formula; symmetry; system; theory; remark; result
Zn4Ir2Pr (211) surface; P4_2/mnm, No. 136; -; DFT (r2SCAN); -; WF 4.1 eV
Zn3Sc3N; Fd-3m, No. 227; -; DFT (r2SCAN); -; E_f -0.9 eV atom⁻¹
Zr4PSe5; C2/m; -; r²SCAN+rVV10; -; "density 5.74 g/cm^3; energy relative to competing phases 32 meV per atom; cohesive energy 5.67 eV atom⁻¹; DOS(E_F) 0.35 per eV per atom"
TiS5; Cmcm, No. 63; -; r²SCAN+D4; -; E_f -0.7 eV atom⁻¹
NbBrCl4; P-1, No. 2; -; hybrid DFT (HSE06); -; calculated bandgap energy 2.9 eV
Sn7Ga8CoF40; C2, No. 5; -; DFT (r2SCAN); -; E_f -2.7 eV atom⁻¹
HgAg2GeSe3S (010) surface; Cm, No. 8; -; DFT (r2SCAN); on (010), next to Ag, Hg and Se; r2SCAN dissociative adsorption energy of H2 (adjacent fragments) 0.30 eV
Sr2CrTaO6; Fm-3m; -; r²SCAN+U; -; E_f -3.2 eV atom⁻¹
KAl(SO4)2 (potassium aluminum sulfate); P-3m1, No. 164; (0001) slab; DFT (r2SCAN); may be polar; surface energy σ 1.1 J m⁻²
UTlF6; Fm-3m, No. 225; -; hybrid DFT (HSE06); -; calculated bandgap energy 4.3 eV
As4S4 (tetraarsenic tetrasulfide); C2/c, No. 15; (010) slab; r²SCAN+rVV10; -; surface energy σ 0.2 J m⁻²
Ti7MoC16O48 (-111) surface; P-1, No. 2; -; DFT (r2SCAN); -; surface energy σ 0.5 J m⁻²